Computed values

Formula & Space group & System & Theory & Remark & Result \\
\hline
amorphous Si3N4 with 4.3 NH2 and 4.3 NH per nm², carrying the product of Mo(C6H6)2 → Mo(C6H6)* + C6H6 & - & reaction Mo(C6H6)* + H2 → MoH(C6H6·H)*, slab cell with a surface area of 1.16 nm² & rev-vdW-DF2//r²SCAN+rVV10 & not checked against measurements; a lower path may exist; its edge-sharing tetrahedra may be unusually reactive; one patch of a glass that a learned potential made; the precursor's own reaction is doubtful; the slab has a lower form & energy of the transition state with respect to the separated reactants 0.79 eV \\
low-k organosilicate glass (SiCOH) with a 2:3 CH3:Si ratio (Si27C18O45H54 supercell) & - & one HCl molecule, guest stationary in the most stable position of one cell, its centre 3.13 Å from the nearest atom of the empty glass, nearest guest–host pair H–O at 1.93 Å & r²SCAN+rVV10 & the glass is a bond-switching model & net Bader charge on the molecule -0.01 e; separation of the bonded atoms in the molecule 1.295 Å; maximum atomic displacement of the glass 0.16 Å; strain energy E_strain of the host glass 0.03 eV \\
Cu4Al & P213 & - & r²SCAN+rVV10//rev-vdW-DF2 & - & ΔH_f(298 K), harmonic approximation -0.121 eV/atom \\
dissociation step CCC(ad) → C2(ad) + C(ad) on RhSi(011) with silicon termination (MnP-type unit cell with b < a < c) & - & - & r²SCAN+rVV10//rev-vdW-DF2 & the same calculation in rev-vdW-DF2 missed its lab check & transition-state energy relative to the adsorbed reactant 2.40 eV \\
tetragonal (P42/nmc) phase of HfO2 doped with Er on 6.25% of cation sites, with 1.56% of the O sites vacant for charge compensation & - & in-plane cell vectors of the polar phase's (001) plane scaled by -2% biaxial strain, own orientation of lowest energy, one special quasi-random Hf30Er2O63 cell & r²SCAN+rVV10 & not checked against measurements & min(a_pc, b_pc, c_pc) 4.931 Å; intermediate pseudocubic lattice constant 5.112 Å; max(a_pc, b_pc, c_pc) 5.139 Å \\
formation of MoOCl4* and NH* from MoO(NH)Cl4* on the Mo/N-terminated (001) facet of β-phase Mo2N & - & - & harmonic transition-state theory on rev-vdW-DF2 & this method missed its lab check on barriers & lg(k_fwd/s⁻¹) at 200 °C 7.5; lg(k_fwd/s⁻¹) at 300 °C 8.4; lg(k_fwd/s⁻¹) at 400 °C 9.0; log10(k_rev/s⁻¹) at 300 °C, per site at unit coverages -11.7 \\
bixbyite indium sesquioxide & Ia-3 & point defect P_O, charge state +1 & DFT (r2SCAN) & - & q_Bader(O) for one atom 1.7 Å from the defect center -1.41 e; q_Bader(In) for one atom 2.3 Å from the defect center 1.63 e; mean Bader charge on 2 In atoms at 2.5 Å from the defect centre 1.77 e; mean Bader charge on 2 O atoms at 3.0 Å from the defect centre -1.28 e; q_Bader(O) for one atom 3.1 Å from the defect center -1.28 e; net Bader charge of one indium atom located 3.3 Å from the center of the defect, for the lower-valued of 2 kinds of site there 1.87 e \\
Si(111) with adsorbed H covering the rest of the surface & - & band of the bend of SiH bonded to two Cl and Si (2 modes per cell) at the reacting site after the step SiH2Cl2(g) → SiHCl2* + H* (at two neighbouring top atoms (bare Si and bare Si)), A_cell = 1.2 nm² & rev-vdW-DF2 & the product may have lower forms & intensity-weighted mean harmonic frequency 735 cm^-1 \\